Computed values

When CrGeS<sub>3</sub> [R-3] is calculated with r²SCAN+rVV10, the mean Bader basin volume (Cr) is 10.0 Å³, the mean Bader basin volume (Ge) is 13.9 Å³ and the mean Bader basin volume (S) is 24.3 Å³. We ran r²SCAN on SrPd [Pnma] and found that its colour CIELAB (L*) is 72, its colour CIELAB (a*) is 2, its colour CIELAB (b*) is 3 and its colour CIELAB (C*) is 4. We ran r²SCAN+U on BaAg<sub>2</sub>NiF<sub>6</sub> [P2<sub>1</sub>/c] and found that its effective density of valence states at 300 K is 2.7e+20 per cm³, its distance to the next valence band of its spin is 0.00 eV and its distance to the valence top of the other spin is 0.03 eV. When CrSbS<sub>4</sub> [C2/m] is calculated with r²SCAN+rVV10, the mean electron mass is 1.50 electron masses.